With PBEsol, we obtain for guanajuatite (bismuth selenide) (+1.5% [010] uniaxial strain, lateral dimensions fixed) an E_strained − E_unstrained of 1.375 meV atom⁻¹ and an applied uniaxial stress (σ > 0 for tension) of 1.097 GPa.
With MACE-MPA-0 (machine-learned potential), we obtain for Ba2CuAuAs2 (space group C2/m, #12) (strained +2.25% in shear between [010] and [100]) an E_strained − E_unstrained of 1.299 meV atom⁻¹ and a shear stress σ_s of 0.685 GPa.
With r2SCAN, we obtain for Li3SeH (space group Pm-3m, #221) (-0.5% isotropic strain within the (111) plane) an E_strained − E_unstrained of 0.319 meV atom⁻¹ and a ⟨σ_∥⟩ (tension positive) of -0.591 GPa.
With LDA, we obtain for CsSbTe2 (space group R3m, #160) (strained +2.4% in shear between [0001] and [11-20]) an E_strained − E_unstrained of 1.429 meV atom⁻¹ and a shear stress σ_s of 0.507 GPa.
Calculations on stannite Cu2CdGeSe4 (space group I-42m) (+1% biaxial strain in the (001) plane) with PET-OMat-S (machine-learned potential) yield an E_strained − E_unstrained of 0.845 meV atom⁻¹ and a ⟨σ_∥⟩ (tension positive) of 0.578 GPa.
With rigid-ion Morse (force field), we obtain for TiO2(B) (space group C2/m) (+1% uniaxial strain along [100], other dimensions held) (remark: doubtful: it relaxed to a cell whose proportions differ from the given one's by over 8%) an E_strained − E_unstrained of 0.587 meV atom⁻¹ and an applied uniaxial stress (σ > 0 for tension) of 1.503 GPa.
With PET-OMAD-S (machine-learned potential), we obtain for BaPdGa6 (space group P4/mmm) (-1% biaxial strain in the (001) plane) an E_strained − E_unstrained of 1.365 meV atom⁻¹ and a ⟨σ_∥⟩ (tension positive) of -1.121 GPa.
Calculations on Si3GeSn2 (space group P3m1, #156) (-2% isotropic strain within the (0001) plane) with GFN1-xTB (tight binding) yield an E_strained − E_unstrained of 7.068 meV atom⁻¹ and a ⟨σ_∥⟩ (tension positive) of -1.908 GPa.
With r2SCAN, we obtain for TiAu4 (space group I4/m, #87) (-1.5% [110] uniaxial strain) an E_strained − E_unstrained of 1.264 meV atom⁻¹ and an applied uniaxial stress (σ > 0 for tension) of -1.534 GPa.
Calculations on hexagonal lithium iodate (+2% [0001] uniaxial strain, lateral dimensions fixed) with PBEsol yield an E_strained − E_unstrained of 0.578 meV atom⁻¹ and an applied uniaxial stress (σ > 0 for tension) of 1.148 GPa.
Calculations on In4BAs3Sb2 (space group R3m, #160) (+1% isotropic strain within the (11-20) plane) with BEEF-vdW yield an E_strained − E_unstrained of 1.558 meV atom⁻¹ and a ⟨σ_∥⟩ (tension positive) of 0.886 GPa.
With MEAM (force field), we obtain for L12 FePt3 (space group Pm-3m) (-0.8% biaxial strain in the (001) plane) (remark: not the ground state) an E_strained − E_unstrained of 1.383 meV atom⁻¹ and a ⟨σ_∥⟩ (tension positive) of -1.998 GPa.
Calculations on monoclinic bismuth oxide (+4.5% (001) biaxial strain, out-of-plane dimension fixed) with r2SCAN yield an E_strained − E_unstrained of 21.09 meV atom⁻¹ and a ⟨σ_∥⟩ (tension positive) of 4.129 GPa.
With PET-OMat-S (machine-learned potential), we obtain for Zr4Ir2Co (space group R-3m, #166) (+2% isotropic strain within the (0001) plane) an E_strained − E_unstrained of 7.424 meV atom⁻¹ and a ⟨σ_∥⟩ (tension positive) of 3.213 GPa.
With rev-vdW-DF2, we obtain for SnZnSSe (space group P3m1, #156) (+3% isotropic strain within the (0001) plane) (remark: doubtful: two programs disagree under rev-vdW-DF2) an E_strained − E_unstrained of 13.10 meV atom⁻¹.
With PET-OMat-S (machine-learned potential), we obtain for Pd3Au2Al (space group Cmmm) (-2% biaxial strain in the (001) plane) an E_strained − E_unstrained of 2.891 meV atom⁻¹ and a ⟨σ_∥⟩ (tension positive) of -1.573 GPa.
Calculations on HfZrIr2Co2In2 (space group P-4m2) (-2.4% biaxial strain in the (001) plane) with PBEsol (remark: doubtful) yield an E_strained − E_unstrained of 9.574 meV atom⁻¹.
With MACE-MPA-0 (machine-learned potential), we obtain for ordered PtSi0.25Ge0.75 (space group Pm, #6) (+2% (100) biaxial strain, out-of-plane dimension fixed) an E_strained − E_unstrained of 11.60 meV atom⁻¹ and a ⟨σ_∥⟩ (tension positive) of 5.286 GPa.
With PET-OMat-S (machine-learned potential), we obtain for 2H-YCuO2 (space group P63/mmc) (-1.5% biaxial strain in the (0001) plane) an E_strained − E_unstrained of 4.415 meV atom⁻¹ and a ⟨σ_∥⟩ (tension positive) of -3.031 GPa.
Calculations on α-lead dioxide (space group Pbcn, #60) (-1.6% [100] uniaxial strain) with r2SCAN yield an E_strained − E_unstrained of 0.969 meV atom⁻¹ and an applied uniaxial stress (σ > 0 for tension) of -1.332 GPa.
Calculations on Ca2AsI (space group P3m1, #156) (strained +1.12% in shear between [0001] and [1-100]) with PBEsol yield an E_strained − E_unstrained of -0.025 meV atom⁻¹ and a shear stress σ_s of -0.021 GPa.
With PBEsol+U, we obtain for delafossite ScCuO2 (space group R-3m, #166) (+1.5% isotropic strain within the (0001) plane) an E_strained − E_unstrained of 3.716 meV atom⁻¹ and a ⟨σ_∥⟩ (tension positive) of 3.361 GPa.
With rigid-ion Morse (force field), we obtain for Li4CrFe3O8 (space group P2/m) (-1.6% biaxial strain in the (001) plane) an E_strained − E_unstrained of 5.771 meV atom⁻¹ and a ⟨σ_∥⟩ (tension positive) of -6.873 GPa.
Calculations on Pd4Ag5 (space group C2/m, #12) (-1.5% isotropic strain within the (001) plane) with EAM (force field) yield an E_strained − E_unstrained of 3.444 meV atom⁻¹ and a ⟨σ_∥⟩ (tension positive) of -2.390 GPa.
With LDA, we obtain for CdTe (cadmium telluride) (strained +4.5% in shear between [001] and [110]) an E_strained − E_unstrained of 4.586 meV atom⁻¹ and a shear stress σ_s of 1.002 GPa.
Calculations on InGa3Al2As2Sb4 (space group P1, #1) (+1% [010] uniaxial strain) with r2SCAN yield an E_strained − E_unstrained of 0.755 meV atom⁻¹ and an applied uniaxial stress (σ > 0 for tension) of 0.903 GPa.
With SevenNet-0 (machine-learned potential), we obtain for CsUAuTe3 (space group Cmcm, #63) (+1.2% isotropic strain within the (010) plane) an E_strained − E_unstrained of 1.143 meV atom⁻¹ and a ⟨σ_∥⟩ (tension positive) of 0.404 GPa.
With PET-OMAD-S (machine-learned potential), we obtain for HfV2Ta6C6 (space group Immm, #71) (-3.6% (010) biaxial strain, out-of-plane dimension fixed) an E_strained − E_unstrained of 63.29 meV atom⁻¹ and a ⟨σ_∥⟩ (tension positive) of -25.02 GPa.
With r2SCAN, we obtain for ZnSc4As4S (space group R3m, #160) (-0.5% [11-20] uniaxial strain) an E_strained − E_unstrained of 0.088 meV atom⁻¹ and an applied uniaxial stress (σ > 0 for tension) of -0.176 GPa.
With r2SCAN, we obtain for La3NbO7 (space group Cmcm) (+1.6% uniaxial strain along [010]) an E_strained − E_unstrained of 1.438 meV atom⁻¹ and an applied uniaxial stress (σ > 0 for tension) of 2.155 GPa.
Calculations on wolframite InTaO4 (space group P2/c) (+0.75% shear strain between [100] and [010]) with r2SCAN yield an E_strained − E_unstrained of 0.165 meV atom⁻¹ and a shear stress σ_s of 0.568 GPa.
With SevenNet-l3i5 (machine-learned potential), we obtain for Ge3Sn2SeTe4 (space group Imm2, #44) (+3% isotropic strain within the (001) plane) an E_strained − E_unstrained of 13.05 meV atom⁻¹ and a ⟨σ_∥⟩ (tension positive) of 2.345 GPa.